Simulation summary

Task: estimate the r2SCAN result for silicon mononitride [Pnnm].
Answer: median energy of the optical transitions 8.454 eV

Task: estimate the r2SCAN result for the Cu_Rh defect in A15 RhNb3 (1 of 8 replaced).
Answer: lattice constant a 5.143 Å, mean distance from the doped site to its 12 nearest neighbours 2.865 Å and change in volume per atom -0.333 %

Q: What does HSE06+D3(BJ) give for the Bi_Te defect in ordered HfS1.75Te0.25 [Pm] (1 of 4 replaced) (remark: doubtful)?
A: The computed widest gap near the Fermi level is 0.265 eV.

Q: What does PBEsol give for a (10-10) film of Mn2Fe3Al4 (about 14 Å thick (on the ordered crystal's own axes), with Si for the outermost Al)?
A: The mean distance to the nearest neighbour is 2.377 Å, the height between the outermost atoms is 13.05 Å and the distance from a replaced site to the nearest atom of the rest of the film is 2.364 Å.

Task: estimate the PBEsol result for the O_N defect (site 4 of 5) in Ga3In3N5As [Cm] (1 of 15 replaced).
Answer: density of states within about 0.4 eV of the Fermi level 0.065 states/eV per atom

Q: What does HSE06 give for the Pb_Cu defect (site 1 of 3) in In4Cu3AgTe8 [P1] (1 of 6 replaced)?
A: The computed widest gap near the Fermi level is 0.925 eV and the computed gap between filled and empty levels is 0.000 eV.

Q: What does PBEsol give for the (001) surface of NiNbO4 [C2/m] (12.2 Å film) (remark: doubtful)?
A: The work function is 6.14 eV.

Task: estimate the optB88-vdW result for a (1 1 0)-oriented surface of ordered Mg0.5Cd0.5Te [Pmn21] (11.9 Å thick film).
Answer: electron affinity 3.94 eV

Q: What does HSE06 give for Al2InNiIr2Ti3 [Amm2]?
A: The computed band gap is 0.00 eV.

Task: estimate the r2SCAN result for Ga4GeSb2Te [I-42m].
Answer: formation energy -0.23 eV per atom

Task: estimate the HSE06 result for the Li_Zn defect in ZnGd2O4 [C2/m] (1 of 4 replaced).
Answer: computed widest gap near the Fermi level 2.868 eV, computed gap between filled and empty levels 1.754 eV, net spin moment of the cell 55 μB and largest spin moment on one atom 6.927 μB

Task: estimate the HSE06 result for ordered Cr3Sn0.75Si0.25 [Fm-3].
Answer: volume 12.7 Å³ per atom